compound  symmetry  system  functional  remark  result
Tl3O(BrO4)  P21  -  r2SCAN  -  calculated electronic band gap 1.79 eV
La9O20  Cm  -  r2SCAN  -  calculated electronic band gap 0.47 eV
Ir2RhO6  P42/mnm  -  r2SCAN  -  volume per atom 10.5 Å3/atom
ZnSr2O3  Immm  He in an interstitial position  r2SCAN  in a cell of 24 atoms  interstitial helium binding energy -1.10 eV; relaxation volume Ω_rel of an interstitial helium atom 4.6 Å³
Al4Sb3As  Pmn21  -  r2SCAN+rVV10  -  magnetic moment per atom 0.00 μ_B/atom
(112)-oriented SnInPd surface  P42/mmc  -  r2SCAN  -  surface energy per unit area 0.81 J m-2
(10-11)-oriented PtHfGe surface  P63mc  -  r2SCAN  may be polar  surface energy per unit area 1.99 J m-2
Ir4In2Sc2Sr7Ba5O24  P2  spin polarisation off  r2SCAN  -  calculated minimum direct band gap 2.14 eV